Simulation summary

Task: estimate the r2SCAN+rVV10 with PBEsol's Born charges and ε∞ result for TiO<sub>2</sub> in the anatase structure with Ti-site substitution of 6 Zr per 8 f.u. (single quasi-random structure, sp. gr. P-1, a ≤ b (ideal anatase axes), single domain at 0 K, cell fixed at its stress-free shape and volume) (remark: this method missed its lab check).
Answer: ⟨ε<sub>s</sub>⟩ 22.3, static dielectric constant ε<sub>0</sub> in the a direction 24.0, ε<sub>b</sub>(0) 26.4 and static dielectric constant along c 16.3

Task: estimate the r2SCAN meta-GGA result for Hf<sub>0.5</sub>Zr<sub>0.5</sub>O<sub>2</sub> (polar orthorhombic, No. 29) doped with Al and Ta on 3.12% and 3.12% of the cation sites respectively (0 GPa, Hf<sub>15</sub>Zr<sub>15</sub>AlTaO<sub>64</sub> quasirandom supercell, single configuration).
Answer: orientationally averaged static dielectric constant, clamped cell 24.2, κ along the long axis a (static, fixed strain) 20.5, ε<sub>22</sub>^S (static) 26.4 and static dielectric constant parallel to the polarization axis c at constant strain 25.8

Q: What does r2SCAN+rVV10 give for P42/nmc tetragonal ZrO<sub>2</sub>, Dy on 12.5% of cation sites, compensating O vacancies on 3.12% of O sites (0 GPa, Zr<sub>28</sub>Dy<sub>4</sub>O<sub>62</sub> quasirandom supercell, single configuration) (remark: this method missed its lab check)?
A: The orientationally averaged static dielectric constant, clamped cell is 35.3, the lowest principal static dielectric constant at constant strain is 27.9, the ε<sub>2</sub>^S (static, ε<sub>1</sub>^S ≤ ε<sub>2</sub>^S ≤ ε<sub>3</sub>^S, principal values) is 35.9 and the largest principal low-frequency dielectric constant, clamped (fixed strain) is 42.1.

Q: What does r2SCAN+rVV10 with PBEsol's Born charges and ε∞ give for rutile TiO<sub>2</sub> with 1 Zn_Ti and 1 V_O per 8-f.u. cell (most stable configuration found, fully relaxed cell, monoclinic Cm, parent rutile axes with a ≤ b, monodomain, constant strain, T = 0 K) (remark: this method missed its lab check; the cell is polar, so this may be a frozen ferroelectric's response; undoped rutile TiO2 comes out much too soft)?
A: The ⟨ε<sub>s</sub>⟩ is 73.0, the static dielectric constant ε<sub>0</sub> in the a direction is 64.2, the ε<sub>b</sub>(0) is 64.2 and the static dielectric constant along c is 90.6.

Q: What does DFT (PBEsol) give for Al-doped m-ZrO<sub>2</sub> (P21/c), 6.25 cat% Al, with 1.56% compensating O vacancies (lattice-matched to the polar phase's (001) plane under -2% biaxial strain, own minimum-energy orientation, cation disorder from a single Zr<sub>30</sub>Al<sub>2</sub>O<sub>63</sub> SQS) (remark: not checked against measurements)?
A: The orientationally averaged static dielectric constant, clamped cell is 20.3, the out-of-plane static dielectric constant (constant strain, long axis parallel to the film normal, twofold axis perpendicular to it) is 17.9, the direction-averaged optical permittivity is 5.21, the lowest principal static dielectric constant at constant strain is 16.8, the ε<sub>2</sub>^S (static, ε<sub>1</sub>^S ≤ ε<sub>2</sub>^S ≤ ε<sub>3</sub>^S, principal values) is 21.2 and the largest principal low-frequency dielectric constant, clamped (fixed strain) is 23.1.

Q: What does DFT (PBEsol) give for monoclinic (P21/c) ZrO2 with Ga on 12.5% of the cation sites and compensating vacancies on 3.12% of the O sites (clamped to the polar phase's (001) plane at 0% biaxial strain, in its own lowest orientation, one quasi-random Zr28Ga4O62 cell) (remark: not checked against measurements)?
A: The orientationally averaged static dielectric constant, clamped cell is 20.7, the out-of-plane static dielectric constant (constant strain, long axis parallel to the film normal, twofold axis perpendicular to it) is 17.4, the direction-averaged optical permittivity is 5.21, the lowest principal static dielectric constant at constant strain is 17.3, the ε<sub>2</sub>^S (static, ε<sub>1</sub>^S ≤ ε<sub>2</sub>^S ≤ ε<sub>3</sub>^S, principal values) is 21.8 and the largest principal low-frequency dielectric constant, clamped (fixed strain) is 23.1.

Task: estimate the DFT-LDA result for perovskite SrTiO3 with 5 Zr for Ti in 8 formula units (one quasi-random cell, stress-free, space group P1, pseudocubic axes a ≤ b ≤ c, single domain at 0 K and fixed strain) (remark: the same calculation in r2SCAN+rVV10 missed its lab check; the cell is polar, so this may be a frozen ferroelectric's response; omits the quantum motion that keeps real SrTiO3 non-polar).
Answer: ⟨ε<sub>s</sub>⟩ 53.2, static dielectric constant ε<sub>0</sub> in the a direction 48.4, ε<sub>b</sub>(0) 50.8 and static dielectric constant along c 60.4

Task: estimate the r2SCAN+rVV10 result for ZrO<sub>2</sub> (Pca2₁) doped with Ge at 6.25% of the cation sublattice ((001) film, ε<sub>xx</sub> = ε<sub>yy</sub> = -2%, single SQS cell (Zr<sub>30</sub>Ge<sub>2</sub>O<sub>64</sub>)) (remark: not checked against measurements).
Answer: orientationally averaged static dielectric constant, clamped cell 24.5, static relative permittivity ε<sub>r</sub> along the film normal at constant strain 29.4, direction-averaged optical permittivity 5.01, κ along the long axis a (static, fixed strain) 19.4, ε<sub>22</sub>^S (static) 24.7 and static dielectric constant parallel to the polarization axis c at constant strain 29.4

Q: What does DFT (PBEsol) give for perovskite-type SrTiO<sub>3</sub> in which calcium replaces 2 of the strontium atoms in 8 formula units (one quasi-random cell, stress-free, space group Pmm2, pseudocubic axes a ≤ b ≤ c, single domain at 0 K and fixed strain) (remark: the same calculation in r2SCAN+rVV10 missed its lab check; the perovskite cell's tilts and polarity may come from its cation order; a very soft mode makes the permittivity uncertain along one axis; the cell is polar, so this may be a frozen ferroelectric's response; omits the quantum motion that keeps real SrTiO3 non-polar)?
A: The ⟨ε<sub>s</sub>⟩ is 426, the static dielectric constant ε<sub>0</sub> in the a direction is 660, the ε<sub>b</sub>(0) is 540 and the static dielectric constant along c is 81.3.

Task: estimate the HSE06 hybrid DFT result for monoclinic (P21/c) Hf0.5Zr0.5O2 with Cr on 18.8% of the cation sites and compensating vacancies on 4.69% of the O sites (stress-free, one quasi-random Hf13Zr13Cr6O61 cell).
Answer: orientationally averaged static dielectric constant, clamped cell 17.5, lowest principal static dielectric constant at constant strain 15.8, ε<sub>2</sub>^S (static, ε<sub>1</sub>^S ≤ ε<sub>2</sub>^S ≤ ε<sub>3</sub>^S, principal values) 18.2 and largest principal low-frequency dielectric constant, clamped (fixed strain) 18.6

Task: estimate the r2SCAN+rVV10 result for polar orthorhombic (Pca21) ZrO<sub>2</sub> with Co on 6.25% of the cation sites and compensating vacancies on 3.12% of the O sites (0 GPa, Zr<sub>30</sub>Co<sub>2</sub>O<sub>62</sub> quasirandom supercell, single configuration).
Answer: orientationally averaged static dielectric constant, clamped cell 24.9, κ along the long axis a (static, fixed strain) 21.1, ε<sub>22</sub>^S (static) 25.6 and static dielectric constant parallel to the polarization axis c at constant strain 27.9

Task: estimate the r2SCAN+rVV10 with PBEsol's Born charges and ε∞ result for Ruddlesden-Popper Ca3Hf2O7 ((001) film at +2% biaxial strain, space group Cmc21, the ideal Ruddlesden-Popper cell's axes a ≤ b, single domain at 0 K and fixed strain) (remark: not checked against measurements).
Answer: ⟨ε<sub>s</sub>⟩ 23.2, static relative permittivity along the film normal 17.1, static dielectric constant ε<sub>0</sub> in the a direction 26.3, ε<sub>b</sub>(0) 26.3 and static dielectric constant along c 17.1

Q: What does DFT (PBEsol) give for perovskite-type SrTiO<sub>3</sub> in which barium replaces 1 of the strontium atoms in 4 formula units ((111) film at -2% biaxial strain, space group Pm, pseudocubic axes a ≤ b ≤ c, single domain at 0 K and fixed strain) (remark: the same calculation in r2SCAN+rVV10 missed its lab check; functionals disagree on how polar it is; for one orientation of the dopants; the cell is polar, so this may be a frozen ferroelectric's response; omits the quantum motion that keeps real SrTiO3 non-polar)?
A: The ⟨ε<sub>s</sub>⟩ is 222, the static relative permittivity along the film normal is 240, the static dielectric constant ε<sub>0</sub> in the a direction is 248, the ε<sub>b</sub>(0) is 209 and the static dielectric constant along c is 209.

Q: What does r2SCAN+rVV10 with PBEsol's Born charges and ε∞ give for TiO<sub>2</sub>:Al,H (rutile, 1 Al_Ti + 1 H_i in 8 f.u.) ((101) film commensurately strained to a IrO<sub>2</sub> substrate, minimum-energy configuration among those examined, P1, ideal rutile crystal axes, single domain, 0 K, all strains held constant) (remark: this method missed its lab check; for one orientation of the dopants; the cell is polar, so this may be a frozen ferroelectric's response; undoped rutile TiO2 comes out much too soft)?
A: The ⟨ε<sub>s</sub>⟩ is 111, the static relative permittivity along the film normal is 119, the static dielectric constant ε<sub>0</sub> in the a direction is 126, the ε<sub>b</sub>(0) is 86.2 and the static dielectric constant along c is 122.

Task: estimate the r2SCAN meta-GGA result for Si-substituted HfO<sub>2</sub> with the tetragonal P42/nmc structure and an Si cation fraction of 6.25% (lattice-matched to the polar phase's (111) plane under +2% biaxial strain, own minimum-energy orientation, cation disorder from a single Hf<sub>30</sub>Si<sub>2</sub>O<sub>64</sub> SQS) (remark: the same calculation in r2SCAN+rVV10 missed its lab check; the tetragonal cell is distorted, and is tetragonal only on average).
Answer: orientationally averaged static dielectric constant, clamped cell 27.6, out-of-plane static permittivity at fixed strain, fourfold axis about 55° from the film normal 27.8, lowest principal static dielectric constant at constant strain 20.8, ε<sub>2</sub>^S (static, ε<sub>1</sub>^S ≤ ε<sub>2</sub>^S ≤ ε<sub>3</sub>^S, principal values) 29.9 and largest principal low-frequency dielectric constant, clamped (fixed strain) 32.2

Task: estimate the DFT-LDA result for Ce-substituted Hf<sub>0.5</sub>Zr<sub>0.5</sub>O<sub>2</sub> with the tetragonal P42/nmc structure and an Ce cation fraction of 6.25% (lattice-matched to the polar phase's (001) plane under 0% biaxial strain, own minimum-energy orientation, cation disorder from a single Hf<sub>15</sub>Zr<sub>15</sub>Ce<sub>2</sub>O<sub>64</sub> SQS) (remark: the same calculation in r2SCAN+rVV10 missed its lab check).
Answer: orientationally averaged static dielectric constant, clamped cell 52.7, clamped out-of-plane static dielectric constant with the c axis lying in the film plane 67.2, lowest principal static dielectric constant at constant strain 20.2, ε<sub>2</sub>^S (static, ε<sub>1</sub>^S ≤ ε<sub>2</sub>^S ≤ ε<sub>3</sub>^S, principal values) 65.8 and largest principal low-frequency dielectric constant, clamped (fixed strain) 71.9